Computed values

Crystal & Space group & Theory & Result \\
\hline
In$_{5}$NAs$_{3}$Sb & Cm, monoclinic & r²SCAN & average distance between each In atom and its closest neighbour 2.393 Å \\
ordered Al$_{1.5}$InGa$_{0.5}$NAs$_{2}$ & Cm, monoclinic & r²SCAN & average distance between each In atom and its closest neighbour 2.376 Å; average distance between each Al atom and its closest neighbour 2.004 Å \\
ordered SrZnIn$_{1.5}$Ga$_{1.5}$ & C2, monoclinic & r²SCAN & average distance between each In atom and its closest neighbour 2.677 Å; average distance between each Ga atom and its closest neighbour 2.617 Å \\
In$_{3}$Ga$_{5}$NAs$_{7}$ & P1, triclinic & r²SCAN & average distance between each In atom and its closest neighbour 2.471 Å \\
ordered In$_{2.5}$Ga$_{0.5}$NAs$_{2}$ & Cm, monoclinic & r²SCAN & average distance between each In atom and its closest neighbour 2.310 Å \\